Calculated properties

r2SCAN run on PdNiZn5 intermetallic in P4/mmm, Al-for-Ni substitution (AlNi), 1 out of 4 finished: ΔE_sub = 0.7 eV
MS-PBEl run on Ta3Mo intermetallic in P-1 finished: electronic DOS in a window of about ±0.4 eV centered on the Fermi energy = 1.028 states/eV per atom
LDA run on barium magnesium bismuth hydride (BaMgBiH) in P3m1, (11-20) surface plane, 12.0-Å-thick slab finished: theoretical Eg^dir = 1.200 eV
LDA run on Al2S3 (aluminium sulfide) in C2/m, neutral missing Al atom (VAl) (6-fold site), supercell size: 60 atoms (remark: doubtful: the moment doesn't fit the electron count, so bands are partly filled on this k-mesh) finished: theoretical largest spacing between adjacent energy levels near the Fermi level = 1.371 eV, theoretical HOMO-LUMO gap = 0.000 eV; vs expt.: undoped Al2S3 (P61): band gap = 4.1 eV
LDA run on NiAgCu2 in I4/mmm, (100) surface, 3.7 Å film (remark: doubtful) finished: electron work function = 4.9 eV
rev-vdW-DF2 run on MoTe2 (molybdenum ditelluride) in P21/m, isolated sheet, thickness 1 layer finished: energy of cleavage = 0.3 J/m^2
HSE06 run on K3AuSn4 intermetallic in Pmmn, neutral missing Sn atom (VSn) (site 2 of 2), supercell size: 32 atoms finished: theoretical HOMO-LUMO gap = 0.000 eV, highest spin magnetic moment among all atomic sites = 0.000 μB
r²SCAN+rVV10 run on NaLiMnI3Br in P1 finished: total magnetic moment per atom = 0.7 Bohr magnetons per atom
r2SCAN run on Cu2ZnGeTe4 in I-42m, Sn substituting for Cu, 1 in 8 finished: a = 6.124 Å, lattice constant c = 12.13 Å, average distance from the dopant site to its 4 nearest neighbors = 2.924 Å, ΔV/V (per-atom volumes) = 4.491 %
PET-OMAD-S (machine-learned potential) run on yttrium copper sulfide (YCuS2) in Pnma finished: heat of formation = -1.4 eV per atom
PBEsol+D3 run on In4Te2SeS in R3m, Cl-for-Te substitution (ClTe) (site 2 of 2), 1 out of 8 (remark: doubtful) finished: theoretical largest spacing between adjacent energy levels near the Fermi level = 0.274 eV
PET-OMat-S (machine-learned potential) run on Sc5Al3 in I4/mmm, (100) surface, 10.9 Å film finished: surface energy γ = 1.1 J/m^2
PBEsol run on zirconium nickel germanide (ZrNi2Ge3) in I4/mmm finished: elastic constant C33 = 282.6 GPa, elastic constant C44 = 82.39 GPa, polycrystalline Poisson's ratio ν (Hill average) = 0.278, longitudinal acoustic velocity (polycrystalline average) = 5.641 km/s, shear sound speed (polycrystalline) = 3.131 km/s, Debye temperature (elastic) = 420.2 K
OFR2 run on ZrV4Ru5 in P4/mmm (remark: doubtful: it includes the strain energy of another functional's geometry) finished: heat of formation = -0.3 eV per atom
HSE06+D3 run on ZrSnS3Se in Pmn21, isolated sheet, thickness 1 layer finished: average nearest-neighbor distance = 2.570 Å, thickness between the outermost atoms = 3.067 Å, a = 3.684 Å, lattice parameter b = 6.476 Å
r²SCAN+rVV10 run on calcium zinc manganese oxide (Ca3ZnMnO6) in R-3c, Li-for-Zn substitution (LiZn), 1 out of 4 (remark: not the ground state) finished: theoretical largest spacing between adjacent energy levels near the Fermi level = 2.522 eV, theoretical HOMO-LUMO gap = 0.000 eV